Calculated properties

triclinic indium gallium arsenide (InGa2As3) [P1], neutral missing arsenic atom (site 3 of 4), calculated in a cell of 36 atoms by r2SCAN meta-GGA => average outward displacement of the defect's nearest neighbors -0.202 Å, largest host-atom relaxation distance 0.913 Å
tetragonal cadmium indium selenide (CdIn2Se4) [I-42m], neutral missing indium atom (site 2 of 2), calculated in a cell of 28 atoms by r2SCAN meta-GGA => average outward displacement of the defect's nearest neighbors -0.280 Å, largest host-atom relaxation distance 1.464 Å